{"compound": "rhombohedral MoSiP₃O₁₁", "space_group": "R-3c", "method": "r²SCAN+U", "average frequency weighted by the Mo partial VDOS [cm-1]": 227, "average frequency weighted by the Si partial VDOS [cm-1]": 606, "average frequency weighted by the P partial VDOS [cm-1]": 649, "average frequency weighted by the O partial VDOS [cm-1]": 542}
{"compound": "orthorhombic In₂PbS₄", "space_group": "Pnma", "method": "r2SCAN meta-GGA", "average frequency weighted by the Pb partial VDOS [cm-1]": 54, "average frequency weighted by the In partial VDOS [cm-1]": 114, "average frequency weighted by the S partial VDOS [cm-1]": 219}